- orthorhombic Na2MgI4 in Cmmm, orthorhombic: HSE06 calculated band-gap energy 4.43 eV
- BaLaS2F in P4/nmm: WC calculated band-gap energy 0.51 eV